LuYO2S (P3m1)
functional: DFT-r2SCAN
net moment: 0.00 μB per atom

HfP2O7 (P21/c)
functional: DFT-r2SCAN
static permittivity: 7.0